Computed values

According to DFT (r2SCAN), a pair made of a phosphorus-on-indium antisite and a phosphorus-on-indium antisite in cubic InP (F$\bar{4}$3m, cubic) (charge -2, C1 symmetry, local vibrational mode: the 5th highest of 10 found about its light atoms) (remark: further local modes may be missing) has an angle between ⟨110⟩ and the displacement of the other of the two P atoms in the defect of 25 deg.